bare NiAl(110), surface Al atom (bonded to 6 Ni and 4 Al, and to O of the adsorbate; 0.1 Å above the adsorbate-free surface's top heavy atom; one of 2 alike) beside intact adsorbed SO2, coverage 1.08 per nm²
functional: r2SCAN ΔSCF on r2SCAN+rVV10 geometries
remark: its lab check passed, but had no case like this
ΔE_B(Al 2p3/2) relative to the substrate line: 0.38 eV
initial-state term of ΔE_B(Al 2p3/2) relative to the substrate line: 0.36 eV
final-state contribution to the Al 2p3/2 core-level shift relative to the substrate peak: 0.02 eV

clean RuAl(110) surface, surface Al atom (bonded to 6 Ru and 3 Al, and to Cl of the adsorbate; level with the adsorbate-free surface's top heavy atom; one of 2 alike) beside reacted GaCl3 (split into ClGa (on Ru) and 2 × Cl (on Al and Ru)), coverage 1.00 per nm²
functional: RPBE ΔSCF on r2SCAN+rVV10 geometries
remark: its lab check passed, but had no case like this; other products may be lower
ΔE_B(Al 2p3/2) relative to the substrate line: 0.63 eV

bare alpha-Al₂O₃ (0001), surface Al atom (bonded to 3 O, and to Cl of the adsorbate; 0.4 Å above the adsorbate-free surface's top heavy atom) beside reacted Si2Cl6 (split into Cl5Si2 (on Al and O) and Cl (on Al)), coverage 0.73 per nm²
functional: r2SCAN ΔSCF on r2SCAN+rVV10 geometries
remark: its lab check passed, but had no case like this; other products may be lower
ΔE_B(Al 2p3/2) relative to the substrate line: 0.63 eV
initial-state term of ΔE_B(Al 2p3/2) relative to the substrate line: 0.41 eV
final-state contribution to the Al 2p3/2 core-level shift relative to the substrate peak: 0.22 eV

clean Ru(0001), Al atom (in CH3Al; bonded to C, and to 3 Ru of the surface) of reacted AlMe3 (split into CH3Al (on Ru) and 2 × CH3 (on Ru)), coverage 0.99 per nm²
functional: r2SCAN ΔSCF on r2SCAN+rVV10 geometries
remark: not checked against measurements; other products may be lower
core-level Al 2p3/2 binding-energy shift (relative to Al bonded to 3 C in gaseous AlMe3, after adding the adsorbate-free surface's work function): -2.13 eV
initial-state part of the Al 2p3/2 shift (relative to Al bonded to 3 C in gaseous AlMe3, after adding the adsorbate-free surface's work function): 1.45 eV
final-state (screening) part of the Al 2p3/2 shift (relative to Al bonded to 3 C in gaseous AlMe3, after adding the adsorbate-free surface's work function): -3.58 eV

(101) face of alpha-cristobalite SiO₂ carrying 4.9 hydroxyls per square nanometre as single silanols, Al atom (in CH5AlN; bonded to N and C, and to 2 O of the surface) of the adsorbed product of the step O-AlMe2* + NH3 → O-AlMe(NH2)* + CH4 (earlier: AlMe3 monomer binds at O-H and loses Me as CH4), coverage 0.61 per nm²
functional: PBEsol ΔSCF on r2SCAN+rVV10 geometries
remark: not checked against measurements; the product may have lower forms
aluminum 2p3/2 core-electron binding energy shift (ΔCEBE) from Al bonded to 3 C in an isolated Al(CH₃)₃ molecule: 0.03 eV

bare AlN(10-10), surface Al atom (bonded to 3 N, and to Cl of the adsorbate; level with the adsorbate-free surface's top heavy atom) beside intact adsorbed MoO2Cl2, coverage 1.08 per nm²
functional: PBEsol ΔSCF on r2SCAN+rVV10 geometries
remark: its lab check passed, but had no case like this; partly dissociated, with a bond stretched by over 18%; at best metastable, as a reacted form is lower
ΔE_B(Al 2p3/2) relative to the substrate line: 1.18 eV

gaseous aluminium tribromide (AlBr3), Al atom (bonded to 3 Br), isolated molecule
functional: HSE06 ΔSCF on r2SCAN+rVV10 geometries
remark: its lab check passed, but lacked some of these elements
Al 2p3/2 BE shift from Al with 3 bonded Cl neighbors in AlCl₃ vapor: -0.36 eV

p(2×1)-O/Mo(110) (0.5 ML, threefold hollow), Al atom (in C4H10AlO; bonded to O and C, and to 2 O of the surface) of reacted AlMe2(OiPr) (split into C4H10AlO (on Mo and O) and CH3 (on Mo)), coverage 0.89 per nm²
functional: RPBE ΔSCF on r2SCAN+rVV10 geometries
remark: not checked against measurements; other products may be lower
core-level Al 2p3/2 binding-energy shift (relative to Al bonded to O and 2 C in gaseous AlMe2(OiPr), after adding the adsorbate-free surface's work function): -0.35 eV